Simulation summary

r2SCAN gives ZnAuTi₄(110) (space group P4/mmm) (6.4 Å slab) a surface energy of 2.10 J/m2. LDA gives CuNi(101̄1) (space group R3̄m) (6.4 Å slab) (remark: doubtful: it includes the strain energy of another functional's geometry) a surface energy of 2.81 J/m2. HSE06 gives Ga₄V₂Hf(101) (space group I4/mmm) (4.0 Å slab) (remark: doubtful: it includes the strain energy of another functional's geometry) a surface energy of 1.59 J/m2. LDA gives the (11-20) surface of Mg2CdHgSe4 (space group P3m1) (4.3 Å film) (remark: doubtful: it includes the strain energy of another functional's geometry) a surface energy of 0.44 J/m2. PBEsol predicts that In₃Pt₂RhLa₃(101̄0) (space group P6̄2m) (13.3 Å slab) has a surface energy of 1.21 J/m2. r2SCAN predicts that the (010) surface of LaYO4 (space group Cm) (4.0 Å film) has a surface energy of 1.03 J/m2. HSE06 gives Ba₃O(110) (space group Cmme) (9.0 Å slab) (remark: doubtful: it includes the strain energy of another functional's geometry) a surface energy of 0.31 J/m2. WC gives AlFeCr₂(110) (space group F4̄3m) (6.0 Å slab) (remark: doubtful: it includes the strain energy of another functional's geometry) a surface energy of 2.56 J/m2.